Compound; Case; Method; Remark; Result
amorphous InGaZnO_x (In/Ga/Zn molar ratio 1/3/6); "O atom (bonded to 1 In, 1 Ga and 1 Zn; 2.85 Å from the defect) at an O vacancy holding one H (charge +1; as H on metal; the missing O was bonded to 1 Ga and 3 Zn; nearest metals Ga at 1.7 Å, Zn at 2.1 Å, Zn at 2.4 Å, Zn at 2.8 Å and Zn at 3.3 Å)"; r2SCAN meta-GGA; "not checked against measurements; a learned potential made the glass; without the cell's charged background, about 0.2 eV higher per unit of positive charge; with the core hole its sign may differ"; "ΔE_B(O 1s, initial state) with respect to the pristine-film O average 0.21 eV; defect-induced initial-state shift in the O 1s binding energy of the same atom -0.01 eV"
methylated amorphous SiO2 (a model of SiOCH), with 2.8 Si-CH3 and 1.4 OH per nm²; "reaction RuCpEt(CO)2 → Ru(C5H5)Et(CO)* + CO (RuCpEt(CO)2 = dicarbonyl(cyclopentadienyl)(ethyl)ruthenium) at a full inhibitor layer of acetic acid (bound by AcOH + OH* → C2H3O2* + H2O; 0.7 per nm²), 1.45 nm² cell, gas at 10 Pa"; transition-state theory on rev-vdW-DF2//r²SCAN+rVV10; "not checked against measurements; from a constrained structure, not a true saddle; one patch of a glass that a learned potential made; the slab may have a lower form; with estimated vibrations"; log10 of the rate constant from the adsorbed state in s⁻¹ at 250 °C -9.1
amorphous Ta2O5 with 4.7 OH per 100 Å² of surface; "reaction AcOH* → AcOH at a full inhibitor layer of acetic acid (bound by AcOH + OH* → C2H3O2* + H2O; 3.9 per nm²), supercell area of 1.27 nm²"; transition-state theory on optB88-vdW//r²SCAN+rVV10; "r2SCAN+rVV10 missed its lab check on layers' densities and losses; one patch of a glass that a learned potential made; the slab has a lower form; with estimated vibrations"; "E_a,des of the gaseous product at 250 °C (Arrhenius) 0.50 eV; lg(k_des/s⁻¹) for gaseous product desorption, T = 250 °C 11.5"
the reaction Mo((CH3)3CN)2(N(CH3)2)2* → Mo(CH3C(CH2)(CH3)N)((CH3)3CN)(N(CH3)2)2* + H* on Mo(110); -; r²SCAN+rVV10//rev-vdW-DF2; this method puts whole depositions too far uphill; Δ_rE for separately adsorbed species -0.50 eV
single gas-phase pair of neutral He and Mo atoms; lowest-energy state found, separate α and β spatial orbitals; scalar-relativistic ωB97M-V; unlike r2SCAN's; "net number of unpaired electrons at 0.25 Å 2; net number of unpaired electrons at 0.4 Å 2; net number of unpaired electrons at 0.7 Å 0.00; net number of unpaired electrons at 0.8 Å 0.00; net number of unpaired electrons at 0.9 Å 2; net number of unpaired electrons at 1.4 Å 4"
gas-phase reaction SiI3OCH3 → SiI2OCH3 + I; -; ωB97M-V//PBE0-D3(BJ); -; molar enthalpy of reaction at 298 K 285.7 kJ/mol
hydroxylated bixbyite In2O3(111) surface with 3.4 bridging OH groups per nm²; "surface O atom (bonded to H and 2 In; level with the surface's top heavy atom; one of 3 alike)"; HSE06 ΔSCF on r²SCAN+rVV10 geometries; -; "O 1s binding energy (referenced to the vacuum level, calibrated to one measured line) 535.34 eV; O 1s CLS relative to the substrate component 1.52 eV"
freestanding (110)-oriented tetragonal HfO2 (P42/nmc) thin film with a thickness of 6 cation layers; orientation given for a 3.6 × 3.6 × 5.2 Å bulk cell, each surface with 2 NH in place of 2 O per 26 Å²; r²SCAN+rVV10; "not checked against measurements; it may have no barrier to the lower form; only metastable"; "bulk-referenced out-of-plane strain between cation planes 1 and 2 (labeled from the surface, two-face average) -0.4 %; bulk-referenced out-of-plane strain between cation planes 2 and 3 (labeled from the surface, two-face average) 1.0 %; bulk-referenced out-of-plane strain between cation planes 3 and 4 (labeled from the surface, two-face average) 0.5 %"
Si(111) covered by 1 ML Cl (one per top Si atom); "etch step H(g) → H (on the site's own Si), with the surface's Si-Si (the named bond) parted (the first reaction of H• near the Si-Si back bond of (*Si)2SiCl2; once the site has reacted with 1 Cl2), cell area 1.15 nm²"; r²SCAN+rVV10; "an adsorbed atom starts beneath the surface; includes the strain of a crowded layer"; "silicon-hydrogen distance in the transition-state geometry, for the bond that forms 2.71 angstrom; lower bound on the imaginary-mode wavenumber of the transition state 273 cm^-1"
Ba-doped, O-deficient tetragonal ZrO2 (P42/nmc) with Ba on 3.12% of cation sites and compensating vacancies on 1.56% of O sites; -1% biaxial strain relative to the polar phase's (111) plane, lowest-energy orientation for this phase, one Zr31BaO63 SQS cell; DFT (PBEsol); not checked against measurements; ε_∞ (mean) 5.52
CH2C(O)O adsorbed on the Ni(111) surface; -; r²SCAN+rVV10//rev-vdW-DF2; the same calculation in rev-vdW-DF2 missed its lab check; ΔE_f (vs. CH4(g), H2O(g), H2(g)) 2.42 eV
monoclinic HfO2(010) between TiN(001) electrodes with 3.7 more O per nm²; "N atom (bonded to 5 Ti at 2.08 to 2.17 Å and 1 Al at 2.28 Å; bonded to the added Al; 2.1 Å into the electrode from the electrode's outer plane) at Al on Ti's site (in the electrode's outer plane) in a stack"; LAK ΔSCF on r²SCAN geometries; "atoms' shifts narrowly missed their lab check; one small model of the interface"; N 1s core-level shift relative to the same atom in the defect-free structure -0.32 eV